DFT results

monoclinic Al3YN4 (Cm)
functional: r²SCAN
electronic part of the relative permittivity at the r²SCAN level: 5.02

trigonal Al2Mg2Se5 (P-3m1), scheme: MBD-FI, parts: layers
functional: HSE06 without dispersion (on r²SCAN+rVV10's structures)
exfoliation energy (HSE06, no vdW correction): -1.3 meV/Å²